DFT results

Calculations on hexagonal SrC6F in #194 with DFT (r2SCAN) yield a volume of 10.8 Å³/atom.
Calculations on rhombohedral ZnGa4P4S in #160 with r2SCAN+rVV10 yield a density of 4.16 g/cm³, an energy above competing phases of 14 meV/atom and a cohesive energy of 3.70 eV/atom.